[r²SCAN] ordered Hf0.4Ti0.6N (space group R-3m), (0001) plane strained biaxially by -1%: DOS near E_F (about ±0.2 eV) = 0.403 states/eV per atom
[r²SCAN] B2 AlNi (space group Pm-3m), [111] axis strained uniaxially by +2%: DOS near E_F (about ±0.2 eV) = 0.395 states/eV per atom, ⟨v_F⟩ = 7.466 10⁵ m/s
[DFT-LDA] TiS (space group P63/mmc): DOS near E_F (about ±0.2 eV) = 0.566 states/eV per atom
[DFT-LDA] TiFeLa2O6 (space group P4/mmm) (remark: doubtful): DOS near E_F (about ±0.2 eV) = 0.334 states/eV per atom, spin polarisation near the Fermi level = -41.37 %, maximum spin magnetic moment on a single atom = 2.727 Bohr magnetons